First-principles data

formula	space group	case	method	result
monoclinic InGaAl2N4	Pm, no. 6	-	PBE	mean bond length at the In site for 4-fold coordination 2.134 Å; mean bond length at the Ga site for 4-fold coordination 1.991 Å
tetragonal Ga2AlAs2Sb	I-4m2, no. 119	(100)-oriented surface, 6.3 Å thick layer	MS2	E_vac − E_VBM 4.95 eV
tetragonal TiRhCu2Al8	P422, no. 89	neutral vacant Cu site (site 1 of 2), 24-atom host supercell	PBEsol	average displacement of first-nearest-neighbor atoms away from the defect site -0.056 Å; maximum displacement of a host atom from its unrelaxed position 0.073 Å
Ti3Sn	Pm-3m	(111) surface, 7.2 Å film	PET-OMAD-S (machine-learned potential)	surface energy 1.54 J/m^2